DFT results

Q: What does r2SCAN+rVV10 give for Ca/Sn co-doped rocksalt AlN with 16.7% Ca and 16.7% Sn on the cation sites (stress-free, one quasi-random Al32Ca8Sn8N48 cell)?
A: The mean atomic charge of Al from Bader analysis is 2.51 e, the mean atomic charge of Sn from Bader analysis is 2.15 e, the mean atomic charge of Ca from Bader analysis is 1.41 e and the mean atomic charge of N from Bader analysis is -2.27 e.

Task: estimate the r2SCAN+rVV10 result for Mg/W co-doped rocksalt AlN with 37.5% Mg and 12.5% W on the cation sites (stress-free, one quasi-random Al24Mg18W6N48 cell).
Answer: mean atomic charge of Al from Bader analysis 2.53 e, mean atomic charge of Mg from Bader analysis 1.71 e, mean atomic charge of W from Bader analysis 2.61 e and mean atomic charge of N from Bader analysis -2.23 e